DFT (r2SCAN) run on HfZrO4 (Pc), H_i-Sr_Hf associate, polar orthorhombic phase, Hf and Zr in alternate (001) planes, charge -3, atom: O with 2 Zr at 2.04 to 2.23 Å, 1 Hf at 2.12 Å, 1 Sr at 2.36 Å and 2 O at 2.38 to 2.39 Å, 2.3 Å from the defect finished: QTAIM atomic charge of O in the ground state = -1.32 e, Bader charge difference Δq of O (defective minus pristine crystal) = 0.00 e
r2SCAN on r2SCAN+rVV10 geometries run on hydroxylated α-Al2O3(0001) (15.3 bridging OH/nm²), surface O atom (bonded to H and 2 Al, and to Al of the adsorbate; level with the adsorbate-free surface's top heavy atom) beside the adsorbed product of the step O-AlMeCl* + O3 → O-AlCl(CH2-OOOH)* (earlier: AlMe2Cl monomer binds at O-H and loses Me as CH4), adsorbed at a surface density of 0.73 × 10¹⁴ per cm² (remark: the product may have lower forms) finished: atoms-in-molecules (AIM) charge on O in the ground state = -1.51 e, atoms-in-molecules (AIM) charge on O with the core vacancy present and its charge counted = -0.95 e
DFT (r2SCAN) run on monoclinic ZrO2 (P2_1/c), F_i-Ga_Zr associate, charge state -2, at the O site coordinated by 3 Zr at 2.05–2.16 Å finished: Bader partial charge q on one oxygen atom lying 2.9 Å from the defect center = -1.32 e, Bader partial charge q on one oxygen atom lying 3.1 Å from the defect center = -1.34 e, Bader partial charge q on one oxygen atom lying 3.2 Å from the defect center = -1.29 e, Bader partial charge q on one oxygen atom lying 3.3 Å from the defect center = -1.29 e, Bader partial charge q on one zirconium atom lying 3.5 Å from the defect center = 2.68 e, Bader partial charge q on one oxygen atom lying 3.5 Å from the defect center = -1.28 e
r2SCAN on r2SCAN+rVV10 geometries run on a-HfO2 with OH coverage of 6.7 nm⁻², O atom (bonded to H and C, and to Hf of the surface) of intact adsorbed tBuOH, adsorbed at a surface density of 0.84 × 10¹⁴ per cm² (remark: one small patch, and a learned potential made the glass) finished: atoms-in-molecules (AIM) charge on O in the ground state = -1.24 e, atoms-in-molecules (AIM) charge on O with the core vacancy present and its charge counted = -0.79 e, increase in the adsorbate's Bader electron population with the core hole (an overestimate of the charge transfer) = 0.14
r2SCAN on r2SCAN+rVV10 geometries run on α-cristobalite SiO2(101) with 4.9 single silanols per nm², O atom (in C9H17N2O3Zr; bonded to C and O; accepting an H bond from O; one of 2 alike) of the adsorbed product of the step O-Zr(C5H5)(NMe2)2* + O3 → O-Zr(NMe2)2(C5H5O3)* (earlier: ZrCp(NMe2)3 binds at O-H and loses NMe2 as HNMe2), coverage 0.61 per nm² (remark: the product may have lower forms) finished: atoms-in-molecules (AIM) charge on O in the ground state = -0.55 e, CLS_max − CLS_min for O 1s over like atoms (initial state) = 0.13 eV